Simulation summary

PBE predicts that VMoCo2 (Fm-3m) has a formation energy of 0.08 eV/atom.

r²SCAN+rVV10 gives LiMnScSe3 (P6322) a density of 4.81 g/cm³, an energy above competing phases of 47 meV/atom and a cohesive energy of 4.39 eV/atom.

r²SCAN+U predicts that MnScF6 (C2/c) has a calculated least direct gap of 1.03 eV.

PBE predicts that Cr5Si3 (I4/mcm) has a formation energy of -0.30 eV/atom. Experimentally, it has a formation enthalpy of -211.4 kJ/mol (tetragonal).